With rev-vdW-DF2//r2SCAN+rVV10, we obtain for the etch step (*N)2(*NH)SiCl + HCl(g) → (*N)2SiCl2···*NH2 (HCl adding across the Si-N back bond (to *NH)) on β-Si3N4(0001) surface with 6.0 Cl atoms and 6.0 NH groups per nm² (simulation box with 1.50 nm² in-plane area) (remark: not checked against measurements) an adsorption energy before reaction (negative if bound) of -0.16 eV and a reaction energy (from the separated reactants to the product) of 1.66 eV.

Calculations on the reaction Cu(hfac)2* → Cu(CF3C(O)CC(CF3)O)(hfac)* + H* on Al-terminated θ-CuAl2(001) precovered with 2.7 CH3 per nm² (1.83 nm² cell, hfac: hexafluoroacetylacetonate) with r2SCAN+rVV10//rev-vdW-DF2 (remark: the same calculation in rev-vdW-DF2 missed its lab check on clean surfaces' barriers; the surface itself rearranges; it may split as it lands; the barrier may be too high, as the path starts above the reactants' lowest state) yield an activation barrier from the adsorbed reactant of 3.11 eV.

Calculations on C substituting for Si at the coincidence interface of tetragonal MoSi2(110) with Ti-terminated TiN(111) (substituting on the most open Si site, one solute atom per 0.71 nm², matched at 4:9 surface cells, rotated by 0.1°, TiN strained by 0.9% and 0.6%) with r2SCAN meta-GGA (remark: not checked against measurements; an idealized interface, with no sites tried inside the TiN; the solute relaxes over 1 Å off that site) yield a segregation energy from a substitutional site in bulk MoSi2 (negative if bound) of -1.44 eV.

With r2SCAN with HSE06 band edges, we obtain for Si on O's site in wurtzite ZnO in P63mc (remark: a further charge may be stable) a highest stable charge of 4 e and a lowest stable charge of 0.00 e.

Calculations on the reaction Si-CH3 + CH3OH → Si-OCH3 + CH4 of one molecule with one Si-CH3 bond in hydrogenated amorphous silicon carbonitride (SiCN:H) with 39% H (modelled as Si36N22C28H54) (at one 1.87 Å bond picked as typical, with the attacked Si bonded to 1 H and 3 C, and the leaving C to 3 H and 1 Si at angles of 105°, 113° and 114° to the bond) with r2SCAN+rVV10 (remark: the glass is a bond-switching model) yield a zero-point correction to the energy of the molecule beside the bond before it reacts (relative to the free gas and the empty glass) of 0.06 eV, a zero-point correction to the transition-state energy (relative to the free gas and the empty glass) of -0.08 eV and a zero-point correction to the reaction energy (from the free gas and the empty glass, with the by-product removed to the gas) of -0.03 eV.

With DFT (PBEsol), we obtain for C on N's site next to a vacancy of N in rock-salt TiN in Fm-3m (in the lowest form on its migration path) (remark: a rival form or path lies close; not checked against measurements) a lowest principal value of the elastic dipole (positive if it expands the crystal) of 1.3 eV, a middle principal value of the elastic dipole (positive if it expands the crystal) of 1.7 eV and a highest principal value of the elastic dipole (positive if it expands the crystal) of 1.7 eV.

Calculations on an isolated C⁰–V⁰ atom pair (lowest state found, impact parameter b = 0, vs. E_cm) with scalar-relativistic CCSD(T) (remark: not checked against measurements) yield a distance of closest approach (at 1 eV) of 1.223 Å, a distance of closest approach (at 3 eV) of 1.171 Å, a distance of closest approach (at 10 eV) of 1.056 Å, a distance of closest approach (at 30 eV) of 0.904 Å, a distance of closest approach (at 100 eV) of 0.706 Å and a distance of closest approach (at 300 eV) of 0.523 Å.

Calculations on the complex formed by a vacancy on the silicon sublattice and a vacancy on the oxygen sublattice in hafnon (HfSiO4) (charge -3, spin 1/2, about Cs symmetry, nucleus: Si with 4 O at 1.62 Å, 3.64 Å from the atom with the most spin) with HSE06 hybrid DFT (remark: the isotropic part lacks core polarization) yield a principal ²⁹Si hyperfine value (smallest in size) of -19.0 MHz, a principal ²⁹Si hyperfine value (middle in size) of -19.0 MHz and a principal ²⁹Si hyperfine value (largest in size) of -21.9 MHz.

Calculations on the homogeneous gas-phase protolytic reaction between MoO2Br2 and HI producing MoO2BrI and HBr with PW6B95-D3(BJ)//ωB97X-D3(BJ) (remark: the same calculation in ωB97M-V missed its lab check on transition metals' reaction enthalpies) yield a reaction enthalpy at 298 K of 2.4 kJ/mol.

With HSE06+D3(BJ)//r2SCAN+rVV10, we obtain for 6-atom indium nucleus on α-cristobalite SiO2(101) bearing 4.9 single (non-geminal) silanols per nm² (most favorable adsorption geometry found, cluster unreacted with the surface) (remark: the same calculation in r2SCAN+rVV10 missed its lab check; a larger cell may hold a lower, longer shape) an energy to split into adsorbed clusters of 4 and 2 atoms of 1.84 eV.

Calculations on an O atom (bonded to 1 In and 2 Ga; 3.68 Å from the defect) at interstitial H (charge +1; as a hydroxyl; nearest metals Ga at 2.6 Å, In at 2.6 Å, Zn at 2.6 Å, Zn at 2.9 Å and Ga at 3.2 Å) in InGaZnO4 with an amorphous structure with r2SCAN meta-GGA (remark: such values missed their lab check; a learned potential made the glass; includes a lasting rearrangement of the glass) yield a quadrupole coupling C_Q of ¹⁷O of 5.30 MHz and a field-gradient asymmetry η of 0.43.

With HSE06 (partly with r2SCAN force constants) + T-matrix and Boltzmann transport, we obtain for B on Zn's site in zinc-blende ZnSe in F-43m (charge +1, no free-carrier scattering) (remark: the same calculation in r2SCAN missed its lab check on dopants that give free carriers; the defect's scattering is probably a little low) a lattice thermal conductivity at 300 K (1e17 defects/cm³) of 17.5 W/(m K), a lattice thermal conductivity at 300 K (1e18 defects/cm³) of 17.5 W/(m K), a lattice thermal conductivity at 300 K (1e19 defects/cm³) of 16.9 W/(m K), a lattice thermal conductivity at 300 K (1e20 defects/cm³) of 13.7 W/(m K) and a lattice thermal conductivity at 300 K (1e21 defects/cm³) of 7.49 W/(m K).

Calculations on W in place of one Al atom in the top plane of the Al(111) surface with rev-vdW-DF2 (remark: this method missed its lab check on pure metals) yield a substitution energy (W taken from solid W, Al returned to solid Al) of 0.56 eV and a segregation energy (from the like site 4.7 Å deep, negative if this site is favored) of 0.91 eV.

Calculations on the gas-phase dissociative electron attachment e⁻ + Hf(NMe2)(OMe) → Hf(NMe2) + OCH3⁻ with CCSD(T)//ωB97X-D3(BJ) (remark: not checked against measurements) yield a thermochemical threshold energy at 0 K of 3.74 eV.

Calculations on a free-standing (110) film of 3 cation layers cut from rock salt (Fm-3m) GaN (bare) with r2SCAN+rVV10 (remark: not checked against measurements) yield a mean bond length in cation layer 1 (counted from the surface, mean of both faces) of 2.093 Å and a mean bond length in cation layer 2 (counted from the surface, mean of both faces) of 2.070 Å.

Calculations on the gas-phase dissociative electron attachment e⁻ + AlMe(O2CH) → Al(O2CH) + CH3⁻ with ωB97M-V//ωB97X-D3(BJ) (remark: not checked against measurements) yield a thermochemical threshold energy at 0 K of 1.64 eV.

Calculations on a Si vacancy near the interface of SiO2 on 4H-SiC(11-20) (site coordinated to 4 C in the 4H-SiC layer, at a distance of 3.8 Å from interface 2) with HSE06 hybrid DFT (remark: one site in one model; the defect moves or rebonds away from this site; this method missed its lab check) yield a vertical level above valence band of 4H-SiC (charge +2 to +1) of 1.63 eV, a relaxation energy after the vertical transition (charge +2 to +1) of 0.37 eV, a vertical level above valence band of 4H-SiC (charge +1 to +2) of 0.88 eV, a relaxation energy after the vertical transition (charge +1 to +2) of 0.39 eV and a mass-weighted displacement ΔQ between the charge states (+2/+1) of 0.9 amu^½ Å.

With PBE0-D3(BJ)/SMD//B3LYP-D4 with 12 explicit outer waters, we obtain for the association of the [Pb(H2O)6]²⁺ and C6H5O7³⁻ ions in water to form [Pb(C6H5O7)(H2O)2]⁻ with loss of 4 H2O (ligand, in any protonation state: citrate) (remark: the same calculation in ωB97M-V/SMD missed its lab check; the method's mean absolute error on like measurements is 2.2 log units) a log10 of the binding constant at 25 °C of 11.5.

Calculations on butanethiol adsorbed on 2×1-reconstructed Si(100) with both atoms of each dimer terminated by one Cl apiece (cell footprint 1.18 nm², gas pressure set to 10 Pa) with transition-state theory on rev-vdW-DF2//r2SCAN+rVV10 (remark: not checked against measurements) yield a log10 of the equilibrium fractional coverage by the intact molecule, ignoring reactions (250 °C) of -10.0.

Calculations on an N atom (in C2H6N; bonded to 2 C, and to 2 Ga of the surface) of the adsorbed product of the step SiMe3(NMe2) → SiMe3* + NMe2* on clean β-Ga2O3(010) slab (adsorbed at an areal density of 0.73/nm²) with r2SCAN on r2SCAN+rVV10 geometries (remark: the surface is metastable, as it has a lower form; the product may have lower forms) yield a Bader charge of N (ground state) of -1.25 e, a Bader charge of N (with the core hole, counting its charge) of -1.20 e and an adsorbate's gain of Bader electrons with the core hole (which overstates the charge transfer) of 0.39.

With RPBE, we obtain for C at the coincidence interface of Al(111) with Al2-terminated α-Al2O3(0001) (one solute atom per 0.83 nm², matched at 3:1 surface cells, rotated by 30°, Al2O3 strained by 2.8% and 2.8%) (remark: the same calculation in r2SCAN missed its lab check; an idealized interface, with no sites tried inside the Al2O3; the interface's composition is only metastable; a lower, rearranged form isn't counted; the fracture surfaces are metastable; the conductor would break within itself first; the functionals rank two forms differently) a Rice-Wang change in the work of separation per solute atom (negative if embrittling) (solute on the Al2O3 fracture surface) of 0.00 eV.

Calculations on a Hf atom (bonded to 6 O at 2.04 to 2.24 Å; 2.3 Å from the defect's centre; 3.7 Å into the amorphous HfO2 from the interface) at an O vacancy (charge +1; spin moment 1 μB; 4.1 Å into the amorphous HfO2 from the interface) in a stack of amorphous HfO2 on amorphous Al2O3 with HSE06 ΔSCF (remark: atoms' shifts narrowly missed their lab check; one small model of the interface; the mean of any spin-split line; includes a wider rearrangement of the stack; includes a move of the unpaired electrons, which photoemission may not show; the frozen core made Hf's shifts 21% too large in test molecules) yield a core-level Hf 4f binding-energy shift (relative to the same atom without the defect) of -0.70 eV.

Calculations on the gas-phase dissociative ionization e⁻ + BCl2(Me-amd) → BCl(Me-amd)⁺ + Cl + 2 e⁻ (Me-amd: N,N'-dimethylacetamidinato) with PBE0-D3(BJ)//ωB97X-D3(BJ) (remark: not checked against measurements) yield a thermochemical threshold energy at 0 K of 9.87 eV.

With r2SCAN-D4//ωB97X-D3(BJ), we obtain for gaseous Si(OH)(OMe)3 (name: hydroxytrimethoxysilane) (remark: not checked against measurements) a vertical ionization energy of 9.58 eV and an adiabatic ionization energy of 9.17 eV.